At the r2SCAN + spin-orbit coupling level, Co₂YLa in Pmc2₁, no. 26 shows a magnetocrystalline anisotropy energy per unit volume of 0.16 MJ/m³ and a MAE of 0.045 meV per magnetic atom.

At the r²SCAN level, Cr2GeC MAX phase in P63/mmc shows a position of the lowest plasmon resonance of 19.28 eV and a width of the photon-energy range with hyperbolic dispersion of 0.00 eV.

According to r2SCAN + spin-orbit coupling, n-type conduction in PbSb₂Te₄ in R3̄m, no. 166 (remark: The undoped crystal's own electrons and holes change the coefficient by 10 μV/K or more up to 10¹⁸ per cm³ at 300 K, up to 10¹⁹ at 600 K and up to 10²⁰ at 900 K, and the second set's often at heavier doping and lower temperature too. Those values, of which some even have their sign reversed, hang on the gap, and on giving electrons and holes the same relaxation time. r2SCAN can close a real gap. HSE06 gives these bands a gap of 0.12 eV) has a Seebeck coefficient S at T = 900 K and doping concentration 1e+18 cm⁻³ of 6 uV/K.

According to r²SCAN, AuPdTa in Imm2, no. 44 has a Vzz at the Au nucleus of 5.86 ×10²¹ V/m², an asymmetry parameter η of the Au EFG tensor of 0.26, an Au quadrupolar coupling magnitude of 77.5 MHz and a highest Au NQR frequency of 39.2 MHz.

According to r2SCAN+rVV10, SnAuCsSe₃ in C2/m, no. 12 has an Au quadrupolar coupling magnitude of 684 MHz and a highest Au NQR frequency of 343 MHz.

At the r2SCAN with HSE06 band edges level, the Zr_Tm defect in Tm₃B₅O₁₂ in Pmna, no. 53 (reduced coordinates (0.13, 0, 0), position 4e) (remark: 4f levels left out) shows a transition level ε(-/0) measured down from the CBM of 0.21 eV.

At the r²SCAN level, Ir₃SrBa₂O₁₂ in Cm, no. 8 shows a density of states at the Fermi level with spin-orbit coupling of 0.25 per eV per atom.

According to r²SCAN, Zn₂Ag₂F₇ in Fd3̄m, no. 227 has a spin wave stiffness D of 429 meV Å² and an exchange stiffness constant of 1.2 pJ/m.

At the r2SCAN with HSE06 band edges level, the Hf_Y defect in Hf₂Y₂O₅Se₂ in I4/mmm, no. 139 (remark: further charges may be stable) shows a transition level ε(0/+) measured down from the CBM of 0.55 eV.

According to r²SCAN, Zn₆Au₅Ir in C2/m, no. 12 has a Vzz at the Ir nucleus of 4.85 ×10²¹ V/m², an asymmetry parameter η of the Ir EFG tensor of 0.42, an Ir quadrupolar coupling magnitude of 95.6 MHz and a highest Ir NQR frequency of 49.2 MHz.

According to r²SCAN, AuFe₂Zr₅ in I4/mcm, no. 140 has a Vzz at the Au nucleus of 9.58 ×10²¹ V/m², an asymmetry parameter η of the Au EFG tensor of 0.11, an Au quadrupolar coupling magnitude of 127 MHz and a highest Au NQR frequency of 63.5 MHz.

According to r²SCAN, the 193Ir Mössbauer spectrum of HfNiIrGa in I-4m2 has an electric quadrupole splitting at the iridium nucleus of -1.87 mm/s, a Vzz at the Ir nucleus of -12.1 ×10²¹ V/m² and an asymmetry parameter η of the Ir EFG tensor of 0.00.

At the r²SCAN level, In₅Au₂Sr in Immm, no. 71 shows an Au quadrupolar coupling magnitude of 104 MHz and a highest Au NQR frequency of 56.2 MHz.

According to r2SCAN+rVV10, Cs6I2Br3 in C2/m has a 5p orbital population per Cs atom (occupied states) of 6.0, a band center ε_5p − E_VBM of occupied Cs states of -10.66 eV, a 5p orbital population per I atom (occupied states) of 5.8, a band center ε_5p − E_VBM of occupied I states of -4.12 eV, a 4p orbital population per Br atom (occupied states) of 5.8 and a band center ε_4p − E_VBM of occupied Br states of -4.64 eV.

At the r2SCAN with HSE06 band edges level, the Mo_As defect in orthorhombic diarsenic pentoxide (4a site (0.12, 0.65, 0.9), in equilibrium with the host's decomposition products) shows a defect formation enthalpy with the Fermi energy at midgap of 0.16 eV.

According to r2SCAN+rVV10 with HSE06 band edges, Fd-3m ZnGa2O4(111) on Pnna BiNbO4(010) (remark: this method missed its lab check) has a conduction band offset ΔEc (positive if lower in BiNbO₄) of 0.16 eV.

According to r2SCAN+U+rVV10, CrNaRb₂I₆ in C2/m, no. 12 has an absolute local spin moment on Cr including SOC of 3.24 μ_B.

According to r2SCAN + spin-orbit coupling, Rh₂CaO₄ in Pnma, no. 62 (remark: The undoped crystal's own electrons and holes change the coefficient by 10 μV/K or more up to 10¹⁹ per cm³ at 900 K, and the second set's often at heavier doping and lower temperature too. Those values, of which some even have their sign reversed, hang on the gap, and on giving electrons and holes the same relaxation time. r2SCAN usually makes a gap too narrow. HSE06 gives these bands a gap of 2.76 eV; The holes are so heavy that they may hop rather than move in bands, which the calculation assumes) has a ni(600 K) of 3.9e+15 per cm³.

According to r²SCAN, SrAu2F8 in I422 has a per-axis rms displacement of Sr atoms from equilibrium at 0 K of 0.044 Å, a per-axis rms displacement of Au atoms from equilibrium at 0 K of 0.036 Å and a per-axis rms displacement of F atoms from equilibrium at 0 K of 0.070 Å.

According to r2SCAN + spin-orbit coupling, CuRuNi₁₄ in Amm2, no. 38 has a magnetocrystalline anisotropy energy per unit volume of 0.085 MJ/m³ and a MAE of 0.0061 meV per magnetic atom.

According to r2SCAN with HSE06 band edges, Cl on O's site in Ba2InO3F in P4/nmm (site 2c at 0.25 0.25 0.92, in the growth that favours it most) has a defect formation enthalpy with the Fermi energy at midgap of 0.90 eV.

At the r²SCAN level, Au₂Mn in I4/mmm, no. 139 shows a Vzz at the Au nucleus of -13.7 ×10²¹ V/m² and an asymmetry parameter η of the Au EFG tensor of 0.00.

According to r²SCAN, the 193Ir nuclear gamma resonance (NGR) spectrum of IrVSi in Pnma, no. 62 has an electric quadrupole splitting at the iridium nucleus of -1.23 mm/s, a Vzz at the Ir nucleus of -7.28 ×10²¹ V/m² and an asymmetry parameter η of the Ir EFG tensor of 0.76.

At the r²SCAN level, Os₂O₅ in C2/c, no. 15 shows a Vzz at the Os nucleus of 6.79 ×10²¹ V/m², an asymmetry parameter η of the Os EFG tensor of 0.37, an Os quadrupolar coupling magnitude of 141 MHz and a highest Os NQR frequency of 72.2 MHz.